First-principles data

| formula | space group | experiment | theory | remark | energy of formation [eV per atom] |
|---|---|---|---|---|---|
| tetragonal SnO2 | I-4 | SnO2 (tetragonal, P42/mnm): formation enthalpy -580.7 kJ/mol (298 K) | WC | doubtful: it includes the strain energy of another functional's geometry | -1.19 |
| rhombohedral PbHg2ZnTe4 | R3m | - | r²SCAN | - | -0.27 |
| rhombohedral BaMg2Pt | R3m | - | MACE-MPA-0 (machine-learned potential) | - | -0.51 |
| tetragonal CuIn2PSe2 | I-4m2 | - | SCAN+rVV10 | - | -0.43 |
| Mg2AuCu | Fm-3m | - | r2SCAN+SOC | - | -0.36 |
| orthorhombic TaTi3V2Cu2 | Pmm2 | - | GGA-PBEsol | - | -0.01 |
| tetragonal Zn2GeSiP4 | I-42m | - | r²SCAN | - | -0.31 |
| orthorhombic Mo2NiB2 | - | - | HSE | doubtful: it includes the strain energy of another functional's geometry | -0.50 |
| orthorhombic Sc2HfP2 | Immm | - | HSE | - | -1.20 |
| tetragonal CaMgBi | I4/mmm | - | PET-OMAD-S (machine-learned potential) | - | -0.64 |
| monoclinic Sr2PdPtH8 | C2/m | - | MS1 | - | -0.51 |
| monoclinic GaTaSe4 | P2/c | - | HSE | - | -0.62 |
| tetragonal AlPtNiZn | I-4m2 | - | LDA | doubtful: it includes the strain energy of another functional's geometry | -0.65 |
| orthorhombic TiRu3O8 | Immm | - | vdW-DF | doubtful: it includes the strain energy of another functional's geometry | -1.67 |
| orthorhombic Ta3Ru4Cu | Pmmm | - | MACE-MPA-0 (machine-learned potential) | - | -0.32 |
| cubic Hf4CN3 | Pm-3m | - | HSE | - | -1.64 |
| Cu5Sn | C2 | - | MACE-MPA-0 (machine-learned potential) | - | 0.02 |
| cubic Rh2CuGe | Fm-3m | - | LDA | - | -0.40 |
| tetragonal YCoBN | P4/nmm | - | GGA-PBEsol | - | -1.20 |
| tetragonal TiIrCu2 | P4/mmm | - | LDA | - | -0.31 |
| tetragonal K2CaTa2O7 | I4/mmm | - | MACE-MPA-0 (machine-learned potential) | - | -2.87 |
| Pt4AlGa3Ge4 | P-43m | - | HSE | - | -0.62 |
| cubic Ge3N4 | I-43d | Ge3N4 (phase not stated): formation enthalpy -63 kJ/mol, or -0.0933 eV/atom | r²SCAN | - | -0.11 |
| rhombohedral BiYO3 | R-3 | - | revTPSS | doubtful: it includes the strain energy of another functional's geometry | -2.38 |